| compound | symmetry | functional | mean atomic volume [Å³ per atom] |
|---|---|---|---|
| Ni2RhPtSi2 | P4mm | DFT-r2SCAN | 12.3 |
| Sr₂RuGaN | P4/mmm | DFT-r2SCAN | 21.9 |
| Mg₂Ir₅PtB₂ | P4/mbm | DFT-r2SCAN | 13.4 |
| Y₆Pd₂Ag | Immm | DFT-r2SCAN | 26.3 |